{"compound": "Cu: the Cu(111) surface with 2 C and 2 O added, and 1 Cu removed, structure f4531d", "method": "Our DFT code (PBEsol)", "energy change from the start [eV]": -0.31}
{"compound": "MoS2 with 45% WS2, doped with 10^20.43 cm⁻³ Nb, grown at 900 °C with anion share 0.8", "method": "VASP (PBEsol)", "log10 hole carrier concentration (cm-3)": 20.43, "log10 dopant solubility [cm^-3]": 20.83, "supersaturation Δμ [eV]": -0.267}